Q: What does PW91 give for the (100) surface of Li2BaSi [Pmmn] (7.0 Å film)?
A: The density of states within about 0.2 eV of the Fermi energy is 0.540 states/eV per atom.

Q: What does DFT-PBEsol give for ordered Hf₀.₅Zr₀.₅Si (100) [Pmn2₁, no. 31] (film 3.8 angstroms in thickness) (remark: doubtful)?
A: The density of states within about 0.2 eV of the Fermi energy is 0.559 states/eV per atom.

Q: What does WC give for the (110) surface of HfTi2N3 [I4/mmm] (8.7 Å film)?
A: The density of states within about 0.2 eV of the Fermi energy is 0.461 states/eV per atom.

Q: What does DFT-PBE give for epsilon-tantalum nitride (101̄0) [P6̄2m, no. 189] (film 10.6 angstroms in thickness)?
A: The density of states within about 0.2 eV of the Fermi energy is 0.461 states/eV per atom.

Q: What does optB88-vdW give for Ir1 Ru2 (0001) [P3̄m1, no. 164] (film 6.6 angstroms in thickness)?
A: The density of states within about 0.2 eV of the Fermi energy is 1.024 states/eV per atom.

Q: What does DFT-PBEsol give for Ni2 S2 Tl1 (101) [I4/mmm, no. 139] (film 10.7 angstroms in thickness)?
A: The density of states within about 0.2 eV of the Fermi energy is 0.901 states/eV per atom.

Task: estimate the DFT-PBEsol result for B1 indium phosphide (110) (film 5.9 angstroms in thickness).
Answer: density of states within about 0.2 eV of the Fermi energy 0.692 states/eV per atom

Task: estimate the DFT (LDA) result for a slab cut parallel to the (100) plane of Au3 In1 (thickness of about 7 Å, with substitution of the outermost Au by Cd) (remark: doubtful).
Answer: density of states within about 0.2 eV of the Fermi energy 0.258 states/eV per atom

Q: What does PBE+D3(BJ) give for a sheet of MoReS4 [Pmma] (1 layer)?
A: The density of states within about 0.2 eV of the Fermi energy is 0.511 states/eV per atom.

Q: What does DFT-PBEsol give for the (010) surface of TiPtNiAl3 [Amm2] (7.8 Å film)?
A: The density of states within about 0.2 eV of the Fermi energy is 0.616 states/eV per atom.

Q: What does rVV10 give for CdGeSe3 [R3m]?
A: The density of states within about 0.2 eV of the Fermi energy is 0.652 states/eV per atom.

Q: What does DFT-PBE give for La3 Pb7 (100) [Cmmm, no. 65] (film 9.5 angstroms in thickness) (remark: doubtful)?
A: The density of states within about 0.2 eV of the Fermi energy is 0.561 states/eV per atom.

Q: What does SCAN give for Ge1 Pd1 Pt1 Si1 (100) [Pmn2₁, no. 31] (film 7.2 angstroms in thickness)?
A: The density of states within about 0.2 eV of the Fermi energy is 0.372 states/eV per atom.

Task: estimate the WC result for the (101̄0) face of zirconium nitride (ZrN) [P6₃/mmc, no. 194] (film 5.5 angstroms in thickness).
Answer: density of states within about 0.2 eV of the Fermi energy 0.379 states/eV per atom

Task: estimate the DFT-PBE result for a slab cut parallel to the (110) plane of B1 C1 V2 (roughly 8 Å in thickness, a {100} face of the cubic parent, outermost vanadium substituted with chromium).
Answer: density of states within about 0.2 eV of the Fermi energy 0.703 states/eV per atom and spin polarisation near the Fermi level 3.35 %

Q: What does revPBE give for a (001) film of Cu (about 11 Å thick)?
A: The density of states within about 0.2 eV of the Fermi energy is 0.342 states/eV per atom.

Q: What does DFT-r2SCAN give for Co1 Ni2 Si6 (100) [Immm, no. 71] (film 5.7 angstroms in thickness) (remark: doubtful)?
A: The density of states within about 0.2 eV of the Fermi energy is 0.494 states/eV per atom.

Q: What does RPBE give for a 2D slab of niobium diselenide (NbSe₂) [P6₃/mmc, no. 194] (2-layer slab)?
A: The density of states within about 0.2 eV of the Fermi energy is 0.875 states/eV per atom.

Q: What does DFT-PBEsol give for CoNiCu [Imm2]?
A: The density of states within about 0.2 eV of the Fermi energy is 1.159 states/eV per atom, the average Fermi velocity is 2.364 10⁵ m/s, the spin polarisation near the Fermi level is -73.25 % and the largest on-site spin moment is 1.676 Bohr magnetons.

Q: What does DFT-PBEsol give for Ta1 W1 (010) [Cmmm, no. 65] (film 11.4 angstroms in thickness)?
A: The density of states within about 0.2 eV of the Fermi energy is 0.777 states/eV per atom.

Q: What does DFT-PBEsol give for a slab cut parallel to the (110) plane of Al1 Cu1 Ni1 (with a thickness of about 12 Å)?
A: The density of states within about 0.2 eV of the Fermi energy is 0.449 states/eV per atom.

Task: estimate the revPBE result for C1 N2 Ti3 (101̄0) [P3̄m1, no. 164] (film 7.8 angstroms in thickness).
Answer: density of states within about 0.2 eV of the Fermi energy 0.404 states/eV per atom

Q: What does DFT (LDA) give for C1 Ge4 Si5 (112̄0) [R3m, no. 160] (film 7.5 angstroms in thickness)?
A: The density of states within about 0.2 eV of the Fermi energy is 0.252 states/eV per atom.

Q: What does DFT (LDA) give for AuCu3-type LuGa₃ (remark: doubtful)?
A: The density of states within about 0.2 eV of the Fermi energy is 0.384 states/eV per atom.